loss of one H atom from adsorbed CH3NH to the Co/Si-terminated CoSi(100) surface, leaving CH3N* and H* by rev-vdW-DF2 → breaking N-H bond distance at the TS 1.53 Å, magnitude of the imaginary vibrational wavenumber at the saddle point, slab kept rigid 1040 cm-1, net Bader charge of the adsorbate at the transition state -0.94 e, ZPE(TS) − ZPE(reactant state) -0.20 eV
reaction Mo(PhEt)2* → Mo(PhEt)* + PhEt* on Mo(110) precovered with 9.1 H per nm², 1.75 nm² cell, PhEt: ethylbenzene by harmonic transition-state theory on optB88-vdW//rev-vdW-DF2 (remark: the same calculation in rev-vdW-DF2 missed its lab check on clean surfaces' barriers; the path may rise further; only an estimate, as no saddle converged; may be too fast, as any rise to the separated fragments isn't counted) → 200 °C forward rate constant, log10(k/s⁻¹) -0.1, 300 °C forward rate constant, log10(k/s⁻¹) 2.1, 400 °C forward rate constant, log10(k/s⁻¹) 3.6